First-principles data

polar orthorhombic HfO2 (space group Pca2_1) with 3.12% of the cations replaced by Y and 3.12% by Ta, fully relaxed, single Hf30YTaO64 SQS / HSE06 hybrid DFT / mean static permittivity (at fixed strain) 21.2 / static permittivity along the long axis a (at fixed strain) 18.7 / static permittivity along b (at fixed strain) 23.0 / static permittivity along the polar axis c (at fixed strain) 21.8
Al-terminated Al3Ti(110) with an adlayer of OH, surface cell area 1.4 nm² / rev-vdW-DF2 (remark: lies above a mixture of thinner and denser layers in rev-vdW-DF2) / work function (2.1 per nm²) 3.82 eV / mean Bader charge per adsorbate (2.1 per nm²) -0.96 e / work function (4.3 per nm²) 3.60 eV / mean Bader charge per adsorbate (4.3 per nm²) -0.96 e